At the r²SCAN+U level, MgCrSi₄O₁₀ [P4/ncc, #130] shows an electrons per atom (filled shells, Cr 3d) of 4.4, a band centre from the valence band top (filled shells, Cr 3d) of -0.65 eV, an electrons per atom (filled shells, Si 3p) of 0.9, a band centre from the valence band top (filled shells, Si 3p) of -6.50 eV, an electrons per atom (filled shells, O 2p) of 5.2 and a band centre from the valence band top (filled shells, O 2p) of -4.50 eV. At the r²SCAN+rVV10 level, Ca₈BiAs₅ [I-4, #82] shows an electrons per atom (filled shells, As 4p) of 4.8 and a band centre from the Fermi level (filled shells, As 4p) of -1.33 eV. At the r²SCAN level, Y₆AsN₂S₂ [C2/m, #12] shows an electrons per atom (filled shells, N 2p) of 4.2, a band centre from the Fermi level (filled shells, N 2p) of -3.67 eV, an electrons per atom (filled shells, S 3p) of 4.6 and a band centre from the Fermi level (filled shells, S 3p) of -5.08 eV. At the r²SCAN level, Ba₂CeThO₆ [P2₁/c, #14] shows an electrons per atom (filled shells, Th 6d) of 1.5, a band centre from the valence band top (filled shells, Th 6d) of -2.25 eV, an electrons per atom (filled shells, Th 5f) of 0.7, a band centre from the valence band top (filled shells, Th 5f) of -1.20 eV, an electrons per atom (filled shells, O 2p) of 4.9 and a band centre from the valence band top (filled shells, O 2p) of -1.45 eV. According to r²SCAN, Y₃Rh₂Ga [P4/mmm, #123] has an electrons per atom (filled shells, Ga 4p) of 2.2 and a band centre from the Fermi level (filled shells, Ga 4p) of -2.06 eV. According to r²SCAN, ZrTa2Mn9 [R-3m] has an electrons per atom (filled shells, Zr 4d) of 3.3, a band centre from the Fermi level (filled shells, Zr 4d) of -2.02 eV, an electrons per atom (filled shells, Ta 5d) of 4.2, a band centre from the Fermi level (filled shells, Ta 5d) of -2.13 eV, an electrons per atom (filled shells, Mn 3d) of 5.7 and a band centre from the Fermi level (filled shells, Mn 3d) of -2.91 eV. At the r²SCAN level, Ta₄Nb₃Au [Pmmm, #47] shows an electrons per atom (filled shells, Ta 5d) of 3.9, a band centre from the Fermi level (filled shells, Ta 5d) of -1.89 eV, an electrons per atom (filled shells, Nb 4d) of 4.4, a band centre from the Fermi level (filled shells, Nb 4d) of -1.82 eV, an electrons per atom (filled shells, Au 5d) of 9.4 and a band centre from the Fermi level (filled shells, Au 5d) of -5.75 eV. At the r²SCAN level, Ca₂NiCuP₂ [P-6m2, #187] shows an electrons per atom (filled shells, Ni 3d) of 9.0, a band centre from the Fermi level (filled shells, Ni 3d) of -1.57 eV, an electrons per atom (filled shells, Cu 3d) of 9.7, a band centre from the Fermi level (filled shells, Cu 3d) of -3.38 eV, an electrons per atom (filled shells, P 3p) of 4.5 and a band centre from the Fermi level (filled shells, P 3p) of -3.21 eV. According to r²SCAN+U, Sr₂BiFeO₆ [I4/m, #87] has an electrons per atom (filled shells, Bi 6s) of 1.0, a band centre from the valence band top (filled shells, Bi 6s) of -9.53 eV, an electrons per atom (filled shells, Bi 6p) of 1.1, a band centre from the valence band top (filled shells, Bi 6p) of -4.66 eV, an electrons per atom (filled shells, Fe 3d) of 5.6 and a band centre from the valence band top (filled shells, Fe 3d) of -5.95 eV. At the r²SCAN level, MgZn₂Al₆ [C2/m, #12] shows an electrons per atom (filled shells, Zn 3d) of 9.9, a band centre from the Fermi level (filled shells, Zn 3d) of -7.84 eV, an electrons per atom (filled shells, Al 3p) of 2.4 and a band centre from the Fermi level (filled shells, Al 3p) of -4.27 eV. At the r²SCAN level, Pd₁₂SiBi₃ [P4/mmm, #123] shows an electrons per atom (filled shells, Bi 6p) of 3.0 and a band centre from the Fermi level (filled shells, Bi 6p) of -4.70 eV. At the r²SCAN+rVV10 level, Fr₃Ca₂At₂Br₅ [I4/mmm, #139] shows an electrons per atom (filled shells, At 6p) of 5.7, a band centre from the valence band top (filled shells, At 6p) of -0.39 eV, an electrons per atom (filled shells, Br 4p) of 5.8 and a band centre from the valence band top (filled shells, Br 4p) of -1.85 eV.